crystal & space group & method & electron band mass [m0] \\
\hline
Sr2La2MgTi3O12 & P21/c & r2SCAN & 0.75 \\
ReEuH9 & #63 & r2SCAN & 0.94 \\
V2ZrNa3S6 & #12 & r2SCAN & 25.00 \\
Ba2CmSbO6 & #148 & r2SCAN & 0.44 \\
CdAgRb2F6 & #139 & r2SCAN & 3.00 \\
InCrS3 & Cmc21 & r²SCAN+rVV10 & 10.00 \\
AgLi2KBr4 & #121 & r²SCAN+rVV10 & 0.42 \\
Cd2OSe & I-42d & r2SCAN & 0.07 \\
Rb2SiH2F4 & #12 & r2SCAN & 1.20 \\
K2ZnSiO4 & Pca21 & r2SCAN & 0.45 \\
VK2Te3O12 & #166 & r2SCAN & 1.30 \\
InCuTl2F6 & #225 & r2SCAN & 0.79 \\
C15H11AgCl3N5O3 & P-1 & r²SCAN+rVV10 & 4.70 \\
KLuMo2O8 (potassium lutetium double molybdate) & #164 & r2SCAN & 1.90 \\
BeFr2Te2 & #72 & r²SCAN+rVV10 & 0.23 \\
LiCa2MnH6 & Fm-3m & r2SCAN & 2.70 \\